Computed values

| formula | symmetry | case | method | γ_surf [J/m²] |
|---|---|---|---|---|
| Nb3Sb | Pm-3n | (321) surface | r²SCAN | 2.13 |